Simulation summary

When interstitial H (charge -1; 3.0 Å into the amorphous HfO2 from the interface; nearest its centre are H at 0.0 Å, Hf at 1.9 Å and Hf at 2.0 Å) in a stack of a-HfO₂/a-SiO₂ stack is calculated with PBEsol on HSE06 geometries (remark: atoms' shifts narrowly missed their lab check; one small model of the interface), the change in initial-state Hf 4f binding energy caused by the defect at one atom 2.5 Å from its centre is -0.03 eV, the change in initial-state O 1s binding energy caused by the defect at one atom 2.7 Å from its centre is -0.09 eV, the change in initial-state O 1s binding energy caused by the defect at one atom 2.8 Å from its centre is -0.14 eV, the change in initial-state O 1s binding energy caused by the defect at one atom 3.1 Å from its centre is -0.21 eV, the mean initial-state O 1s core-electron binding energy shift (ΔCEBE) induced by the defect on 2 atoms lying 3.5 Å from its centre, the lower in value of 2 classes at that radius is -0.18 eV and the defect-induced initial-state O 1s binding-energy shift for one atom 3.5 Å from the defect center (higher-valued of 2 site types at that distance) is -0.13 eV.
We ran PBEsol on r²SCAN geometries on interstitial F (2.6 Å into the monoclinic HfO2(010) from the electrode's outer plane; nearest its centre are F at 0.0 Å, Hf at 2.0 Å and Hf at 2.1 Å) in a stack of monoclinic HfO₂(010) sandwiched between TiN(001) electrodes with an excess of 3.7 O atoms/nm² (remark: atoms' shifts narrowly missed their lab check; one small model of the interface; includes a wider rearrangement of the stack) and found that its change in initial-state Hf 4f binding energy caused by the defect at one atom 2.0 Å from its centre is -0.35 eV, its change in initial-state Hf 4f binding energy caused by the defect at one atom 2.1 Å from its centre is -0.32 eV, its change in initial-state O 1s binding energy caused by the defect at one atom 2.4 Å from its centre is -0.15 eV, its defect-induced initial-state O 1s binding-energy shift for one atom 2.5 Å from the defect center (3rd highest value among 3 site types at that distance) is -0.31 eV, its initial-state O 1s binding-energy shift caused by the defect (mean over 2 atoms 2.5 Å from the defect's centre, the 2nd highest in value of 3 sorts there) is -0.12 eV and its initial-state O 1s core-level shift (CLS) in binding energy due to the defect for a single atom at 2.5 Å from its centre (highest in value of 3 inequivalent sites there) is 0.06 eV.